formula & space group & functional & theoretical band gap Eg [eV] \\
\hline
SbTeO & I4/mmm, No. 139 & PBEsol & 0.00 \\